First-principles data

Task: estimate the rev-vdW-DF2 result for Al(CH3)BrCl on Al-terminated gamma-TiAl(110).
Answer: nearest-neighbour Al_ads–Ti_surf distance 2.81 Å, nearest-neighbour distance from adsorbate Al to surface Al 2.91 Å, nearest-neighbour Br_ads–Al_surf distance 2.50 Å, nearest-neighbour Cl_ads–Al_surf distance 2.34 Å, d(Al–Br) in the adsorbate 2.61 Å and d(Al–C) in the adsorbate 1.98 Å

Q: What does rev-vdW-DF2 give for Al(C2H5)Br adsorbed on the (110) facet of Al3Ti with Al as the terminating layer?
A: The nearest-neighbour Al_ads–Ti_surf distance is 2.67 Å, the nearest-neighbour distance from adsorbate Al to surface Al is 2.87 Å, the nearest-neighbour Br_ads–Al_surf distance is 2.55 Å, the d(Al–Br) in the adsorbate is 2.59 Å, the d(Al–C) in the adsorbate is 1.99 Å and the maximum C-H bond length within the adsorbate is 1.11 Å.